{"formula": "orthorhombic WYN₃(010)", "sg": "Pmc2₁", "case": "film thickness 17.7 Å", "xc": "r²SCAN", "ionization energy [eV]": 5.03}
{"formula": "tetragonal RuTaO₄(110)", "sg": "I4₁md", "case": "film thickness 9.6 Å", "xc": "r²SCAN", "ionization energy [eV]": 6.33}
{"formula": "monoclinic HfLa₂CaO₆(010)", "sg": "P2₁/c", "case": "film thickness 6.0 Å", "xc": "HSE06", "ionization energy [eV]": 5.93}
{"formula": "Sr₂AsI", "case": "slab cut parallel to the (112̄0) plane, thickness: approx. 9 Å, indexing: ordered cell", "xc": "r²SCAN", "ionization energy [eV]": 3.56}